DFT results

AlBN₂, 2D sheet by MS2 (remark: doubtful: it includes the strain energy of another functional's geometry) -> energy of mixing from BN and AlN as such sheets 302.8 meV/atom
Al3BN4, sheet by LDA (remark: doubtful: the cell and its end members may not have kept one structure) -> energy of mixing from BN and AlN as such sheets 195.1 meV/atom